[r²SCAN+rVV10] ZrSe2 [P-3m1, trigonal]: layer thickness between outermost atomic planes = 3.13 Å, relaxation strain of the exfoliated layer = 0.0 %, interlayer d-spacing of the bulk = 6.18 Å, closest interlayer contact distance = 3.75 Å
[hybrid DFT (HSE06)] Ca2NBr [R-3m], (0001) surface, ending in half a plane of Br over Ca, from the bulk band edges: valence band maximum below the vacuum level = 6.2 eV
[DFT (r2SCAN)] AlB2-type Ga2Ba(10-11) slab, top layer Ga, then Ba: mean in-plane tensile surface stress = 0.3 N/m
[r²SCAN+rVV10] ScBa3Te5(0001) slab [P6_3/mcm, hexagonal], top layer a half layer of ScTe2, then Ba3Te3: mean in-plane tensile surface stress = -0.3 N/m
[r²SCAN with HSE06 band edges] Au2BaO4 [I4_1/a, tetragonal], point defect Ni(Ba), Δμ from equilibrium with the host's decomposition products (remark: further charges may be stable): defect formation energy ΔH_D,q (q = 0, E_F = E_V) = 4.08 eV, defect formation energy ΔH_D,q (q = -2, E_F = E_V) = 9.94 eV
[hybrid DFT (HSE06)] ilmenite-type NbLiO3 [R-3, rhombohedral], point defect W(Nb) (remark: further charges may be stable): (-1/+1) transition level above the valence band = 4.29 eV, (-1/+1) transition level below the conduction band = 1.21 eV, (-3/-1) transition level above the valence band = 5.00 eV, (-3/-1) transition level below the conduction band = 0.50 eV
[r²SCAN+U] SrMn(CO3)2 [R-3], (0001) surface, ending in half a plane of Mn over CO3: computed surface band gap = 2.76 eV
[r²SCAN+rVV10] In2CuAgTe2Se2(110) slab [C2, monoclinic], top layer Te, then In, from the bulk band edges: electron affinity (EA) = 4.8 eV